Simulation summary

r²SCAN+rVV10 gives Tl5NpS5 [P-1] a splitting between the top valence band and the next same-spin band of 0.05 eV.